DFT results

With PBEsol on HSE06 geometries, we obtain for the lithium-nitrogen pair (LiMg–NO) in B1 magnesium oxide (charge +3, spin 1/2, about Cs symmetry, nucleus: Li with 3 O at 1.84 to 1.85 Å, 1 N at 1.86 Å and 3 Mg at 2.45 Å, part of the defect, 1.86 Å from the atom with the most spin) an a_iso(⁷Li) of 24.5 MHz, an anisotropic ⁷Li hyperfine constant b (A∥ = a + 2b) of 4.69 MHz, an e²qQ/h for ⁷Li of -0.32 MHz and a Voronoi spin population of the atom of 0.032 electrons. Calculations on the lithium-nitrogen pair (LiGa–NO) in β-gallium oxide (charge +2, spin 1/2, on the Ga site with 4 O at a mean 1.84 Å and the O site with 3 Ga at a mean 1.87 Å, about C1 symmetry, nucleus: Li with 4 O at 1.73 to 2.12 Å, 1 N at 2.15 Å and 1 Ga at 2.42 Å, part of the defect, 2.15 Å from the atom with the most spin) with PBEsol on HSE06 geometries yield an a_iso(⁷Li) of -3.75 MHz, an anisotropic ⁷Li hyperfine constant b (A∥ = a + 2b) of 2.12 MHz, an e²qQ/h for ⁷Li of 0.24 MHz and a Voronoi spin population of the atom of 0.022 electrons.